First-principles data

β-Si3N4, diffusion of interstitial O, doubly negative by RPA+ on HSE06's orbitals (remark: this method missed its lab check) -> migration energy Em parallel to [0 0 1] 0.52 eV